Compound	Space group	Functional	ρ [g/cm^3]	ΔE vs. competing phases [meV/atom]	E_coh [eV atom⁻¹]
CsKI2	P4/mmm, #123	r2SCAN+rVV10	4.17	30	2.87
Cs7NaPb8	Pa-3, #205	r2SCAN+rVV10	5.60	8	2.35